DFT results

formula	method	remark	thermochemical threshold energy at 0 K [eV]
gas-phase ion-pair formation e⁻ + InCl2(OSiMe3) → InCl2⁻ + OSiMe3⁺ (rearranged) + e⁻	r2SCAN-D4//ωB97X-D3(BJ)	not checked against measurements	6.40